First-principles data

PBEsol predicts that the (100) surface of La2Pd2Cu (space group Immm) (6.8 Å film) has a workfunction of 3.14 eV. PET-OMat-S (machine-learned potential) predicts that the Hf-Pd-Cu compound HfPdCu (space group I4mm) has a VRH shear modulus G of 57.56 GPa, a VRH-averaged elastic modulus E of 152.8 GPa, a second-order elastic constant C11 of 186.2 GPa, a second-order elastic constant C12 of 137.7 GPa, a second-order elastic constant C13 of 102.9 GPa and a second-order elastic constant C33 of 277.0 GPa. MACE-MPA-0 (machine-learned potential) gives the neutral point defect V_{Mo} (site 2 of 2) in Ti-Mo-Al compound Ti4Mo3Al9 (space group P4/mmm) (32-atom cell, from the pure elements) a formation enthalpy of 1.42 eV. r2SCAN+D3(BJ) predicts that the neutral point defect H_{i} in copper zirconium bromide CuZrBr6 (space group C2) (32-atom cell) has a displacement d_max of the most displaced host atom of 1.140 Å.